| crystal | symmetry | system | method | conduction-band effective mass [m₀] |
|---|---|---|---|---|
| MgLa2TiO6 | P21/c | at 6 GPa | vdW-DF2 | 2.15 |